| compound | symmetry | method | average electron effective mass [m_0] |
|---|---|---|---|
| Ga5Al3Se5S3 | P3m1 | TASK | 0.77 |
| hafnium zirconium tin sulfide HfZrSnS₆ | R-3, no. 148 | SOGGA11 | 0.59 |
| NbIn₂SbO₈ | P2, no. 3 | LDA | 0.38 |
| C6H12Cl2HgN4S3 | P-1 | r²SCAN+D3(BJ) | 1.90 |